{"formula": "cubic NbTl3Se4", "sg": "No. 217", "case": "Ti_Nb, substitution level 1/4", "xc": "PET-OMat-S (machine-learned potential)", "ΔE_sub [eV]": -0.41}
{"formula": "TaW2Si6", "sg": "C2/m", "case": "Hf substituting for Ta, 1 in 5", "xc": "r²SCAN+D3(BJ)-ATM", "ΔE_sub [eV]": 0.44}
{"formula": "In2AlP2As", "sg": "P3m1", "case": "Ge substituting for P (next to 3 Al and 1 In), 1 in 8", "xc": "GGA-PBE", "remark": "doubtful", "ΔE_sub [eV]": 1.50}
{"formula": "trigonal Al3CuTi", "sg": "No. 156", "case": "Rh_Cu, substitution level 1/6", "xc": "GGA-PBEsol", "ΔE_sub [eV]": -1.69}
{"formula": "TaSi5C6", "sg": "P3m1", "case": "B substituting for C (site 3 of 6), 1 in 24", "xc": "GGA-PBE", "ΔE_sub [eV]": 1.75}
{"formula": "orthorhombic Ti8CN3", "sg": "No. 65", "case": "O_N (site 2 of 2), substitution level 1/6", "xc": "LDA", "remark": "doubtful: it includes the strain energy of another functional's geometry", "ΔE_sub [eV]": -1.47}
{"formula": "orthorhombic ordered Ta0.5Nb0.5C", "sg": "No. 25", "case": "P_C (next to 2 Nb and 4 Ta), substitution level 1/16", "xc": "GGA-PBE", "remark": "doubtful: it includes the strain energy of another functional's geometry", "ΔE_sub [eV]": -0.34}
{"formula": "SnSi2O6", "sg": "C2", "case": "P substituting for O (site 2 of 3), 1 in 24", "xc": "GGA-PBEsol", "ΔE_sub [eV]": 6.10}